DFT results

Sc₆AsTe₂ (P6̄2m) (no spin) was studied in r²SCAN, where its incompressibility equals 82 GPa.